Computed values

V_O + N near the interface of a-HfO2 on a-SiO2 (model 2), 0.3 Å into the amorphous HfO2 from interface 1 by HSE06 hybrid DFT (remark: one site in one model; this method missed its lab check) → isotropic N-14 hyperfine coupling constant of the atom with the largest spin density, charge state 0 27.2 MHz
N_O near the a-HfO2/a-InGa3Zn2O8 interface, 0.1 Å into the amorphous InGa3Zn2O8 from interface 1, at a site bonded to 2 Hf + 1 In by HSE06 hybrid DFT (remark: one site in one model; this method missed its lab check) → isotropic N-14 hyperfine coupling constant of the atom with the largest spin density, charge state 0 22.6 MHz
an N dangling bond (backed by two Al and one Ga) with added F near the interface of SiO2 on the polar faces of Al0.25Ga0.75N, 1.0 Å into the Al0.25Ga0.75N from interface 2, the N face, (000-1), of Al0.25Ga0.75N against SiO2 by HSE06 hybrid DFT (remark: one site in one model; the passivant doesn't stay bonded at the defect; the defect moves or rebonds away from this site; this method missed its lab check) → isotropic N-14 hyperfine coupling constant of the atom with the largest spin density, charge state -1 29.3 MHz
O vacancy with added NH near the a-Al2O3/a-In3GaZn2O8 interface, 0.4 Å into the amorphous In3GaZn2O8 from interface 1 by HSE06 hybrid DFT (remark: one site in one model; the passivant doesn't stay bonded at the defect; its depth differs with its charge; this method missed its lab check) → isotropic N-14 hyperfine coupling constant of the atom with the largest spin density, charge state +4 24.7 MHz
V_O+N near the a-Al2O3/ZnO(11-20) interface, 0.5 Å into the amorphous Al2O3 from interface 1 by HSE06 hybrid DFT (remark: one site in one model; the defect moves or rebonds away from this site; this method missed its lab check) → isotropic N-14 hyperfine coupling constant of the atom with the largest spin density, charge state +4 49.7 MHz
single aluminum vacancy near the interface of fully strained Al0.5Ga0.5N on (0001)-oriented GaN, 6.0 Å into the Al0.5Ga0.5N from interface 2, the N face, (000-1), of GaN against Al0.5Ga0.5N, at a site bonded to 4 N by HSE06 hybrid DFT (remark: one site in one model; the defect moves or rebonds away from this site; this method missed its lab check) → isotropic N-14 hyperfine coupling constant of the atom with the largest spin density, charge state +2 53.4 MHz
N_O near the a-Al2O3/a-InGa3Zn2O8 interface, 6.3 Å into the amorphous InGa3Zn2O8 from interface 1, at a site bonded to 1 Ga + 2 In + 1 Zn by HSE06 hybrid DFT (remark: one site in one model; this method missed its lab check) → isotropic N-14 hyperfine coupling constant of the atom with the largest spin density, charge state 0 26.4 MHz
V_O with 2 N substituting for 2 adjacent O, near the amorphous SiO2/amorphous InGaZnO4 interface, 0.7 Å into the amorphous InGaZnO4 from interface 2 by HSE06 hybrid DFT (remark: one site in one model; its depth differs with its charge; this method missed its lab check) → isotropic N-14 hyperfine coupling constant of the atom with the largest spin density, charge state +1 29.0 MHz
V_O with 2 N substituting for 2 adjacent O, near the amorphous HfO2/amorphous In2O3 interface, 6.5 Å into the amorphous In2O3 from interface 1 by HSE06 hybrid DFT (remark: one site in one model; involves a charge at which two N have bonded as N2 or its anion; the defect moves or rebonds away from this site; this method missed its lab check) → isotropic N-14 hyperfine coupling constant of the atom with the largest spin density, charge state +5 8.4 MHz
an O vacancy with added N near the interface of Al2O3 on Al0.25Ga0.75N(0001), 1.1 Å into the amorphous Al2O3 from interface 2, the N face, (000-1), of Al0.25Ga0.75N against Al2O3 by HSE06 hybrid DFT (remark: one site in one model; this method missed its lab check) → isotropic N-14 hyperfine coupling constant of the atom with the largest spin density, charge state 0 26.6 MHz